cesium lanthanum cadmium sulfide CsLaCdS3 (Cmcm) / HSE06 / net magnetic moment μ: 0.00 μ_B/atom
Ag2HgGeTe3S(110) slab (Cm) / r2SCAN+rVV10 / specific surface energy: 0.37 J m-2